1. Ca₃BiAs in Pmmn, No. 59, C_As center: derived from HSE06, and from the study of a defect (r2SCAN+rVV10, against HSE06's band edges) formation energy of ionized C at the VBM 3.78 eV